Simulation summary

DFT (PBEsol) run on Ru in place of Ni at the Σ = 5 (310) symmetric tilt grain boundary (tilt axis [001]) in fluorite NiSi2, 0.92 nm² per solute atom (remark: not checked against measurements) finished: E_seg at the most stable segregation site, relative to a substitutional site in bulk NiSi2 (negative if bound) = 0.05 eV